DFT results

| crystal | symmetry | system | method | result |
|---|---|---|---|---|
| Gd3ZnAlS7 | P63 | - | DFT (r2SCAN) | c_V(298 K) 0.343 J/g·K |
| tin sesquisulfide (Sn2S3) | P21/m | p-type carriers | HSE06 + SOC | thermopower at room temperature for a doping level of 1e+18 cm⁻³ 432 μV K⁻¹; thermopower at room temperature for a doping level of 1e+19 cm⁻³ 240 μV K⁻¹; thermopower at room temperature for a doping level of 1e+20 cm⁻³ 93 μV K⁻¹; thermopower at room temperature for a doping level of 1e+21 cm⁻³ 39 μV K⁻¹ |
| ilmenite TiSnO3 | - | p-type carriers | HSE06 + SOC | thermopower at room temperature for a doping level of 1e+18 cm⁻³ 386 μV K⁻¹; thermopower at room temperature for a doping level of 1e+19 cm⁻³ 197 μV K⁻¹; thermopower at room temperature for a doping level of 1e+20 cm⁻³ 61 μV K⁻¹ |
| Ag3PSe4 | Pmn21 | Ag 3d photoelectron line, reference: silver, in space group 225 | DFT (r2SCAN) | E_B measured from E_VBM 367.78 eV; core-level shift -0.52 eV; initial-state shift -1.29 eV; screening correction to the initial-state core-level shift 0.77 eV |
| germanium difluoride (GeF2) | P212121 | - | r2SCAN+rVV10 and r2SCAN | centre of the most intense infrared absorption band 398 cm⁻¹; integrated IR intensity (strongest peak) 270 km/mol; summed IR intensity ΣI_IR 1256 km/mol; highest LO frequency of the IR-active modes 595 cm⁻¹ |
| Ba3MgRu2O9 | P63/mmc | - | r2SCAN and HSE06 | highest LO frequency of the IR-active modes 734 cm⁻¹ |
| K3NpO4(OH)2·2H2O | P21/c | - | DFT (r2SCAN) | rms vibrational amplitude of potassium along a single axis at T = 298 K 0.140 angstrom; rms vibrational amplitude of neptunium along a single axis at T = 298 K 0.097 angstrom; rms vibrational amplitude of oxygen along a single axis at T = 298 K 0.137 angstrom; rms vibrational amplitude of hydrogen along a single axis at T = 298 K 0.171 angstrom |
| Na4TlIn3O8 | R-3m | absolute temperature 300 K | DFT (r2SCAN) | frequency at 50% cumulative lattice thermal conductivity for 100 nm grains 83 cm⁻¹; frequency at 90% cumulative lattice thermal conductivity for 100 nm grains 221 cm⁻¹ |